First-principles data

ωB97M-V//r²SCAN+rVV10 predicts that the reaction HfCl4 → HfCl3* + Cl* (opening one of the surface's Si-O bonds) on α-cristobalite SiO2(101) with 4.9 Cl per nm² (1.63 nm² cell) (remark: r2SCAN+rVV10 missed its lab check on barriers) has an activation barrier relative to the adsorbed state of 2.35 eV and a saddle-point energy relative to the isolated reactants of 1.91 eV.